DFT results

CuAu-type In0.5Ga0.5P, uniaxially strained by +1% along [001], zero transverse strain
functional: PBEsol
energy relative to the unstrained cell: 0.766 meV/atom
uniaxial stress, positive in tension: 1.119 GPa

LiI2 (P-1)
functional: r²SCAN
lowest optical phonon at the zone centre (negative if imaginary): 15.11 cm⁻¹
mean electronic relative permittivity: 4.325
long-wavelength refractive index (mean over directions): 2.080

Ca2 N4 Sn1 Zr1 (P2/m), at 6 gigapascals
functional: HSE06
lattice constant a: 5.661 Å
lattice constant b: 3.252 Å
lattice constant c: 5.855 Å
density: 5.662 g/cm³
mean distance to the nearest neighbour: 2.268 Å
shortest distance from Ca to its first shell of neighbours: 2.418 Å

C4 Mo3 Zr1 (I4/mmm)
functional: PBEsol
elastic constant C33: 694.8 GPa
elastic constant C44: 89.73 GPa
Poisson's ratio (Hill average): 0.296
longitudinal speed of sound in a polycrystal: 7.970 km/s
transverse speed of sound in a polycrystal: 4.287 km/s
elastic Debye temperature: 646.9 K

Ag2ZnSiO4 (Pc), +1% uniaxial strain along [001], other dimensions held
functional: HSE06
calculated smallest direct gap: 2.302 eV
energy relative to the unstrained cell: 0.603 meV/atom
uniaxial stress, positive in tension: 1.458 GPa

Ir1 Pt1 W2 (Pmmm)
functional: PET-OMat-S (machine-learned potential)
elastic Debye temperature: 376.0 K

O8 Zn2 Zr3 (C2/m)
functional: HSE06
lowest optical phonon at the zone centre (negative if imaginary): 81.13 cm⁻¹

Bi2Sc2AlN5 (R3m)
functional: PBEsol
remark: without LO-TO splitting
highest zone-center phonon: 599 cm⁻¹

Mg2Co3As (R-3m)
functional: rev-vdW-DF2
volume: 13.4 Å³ per atom

Mo7 Ta1 (Cmmm)
functional: PET-OMAD-S (machine-learned potential)
bulk modulus: 250 GPa

Cl2 Cs1 (C2/m)
functional: PBEsol
lowest optical phonon at the zone centre (negative if imaginary): 20.26 cm⁻¹
mean electronic relative permittivity: 3.216
long-wavelength refractive index (mean over directions): 1.793

RbNaMg2As2 (P4mm)
functional: HSE06
elastic constant C33: 22.98 GPa
elastic constant C44: 9.36 GPa
Poisson's ratio (Hill average): 0.228
longitudinal speed of sound in a polycrystal: 3.676 km/s
transverse speed of sound in a polycrystal: 2.182 km/s
elastic Debye temperature: 239.3 K

Mg1 Nb2 Ru3 (P4/mmm)
functional: HISS
volume: 15.4 Å³ per atom

Si2 Ta3 Ti1 (Fmm2)
functional: HSE06
volume: 15.8 Å³ per atom

ordered Rb2S0.5Se0.5 (P4/mmm)
functional: r²SCAN
volume: 41.2 Å³ per atom

Al3 Cu5 (Cmmm), at the lattice parameters of Ag5Al3
functional: HSE06
density of states within about 0.2 eV of the Fermi level: 0.235 states/eV per atom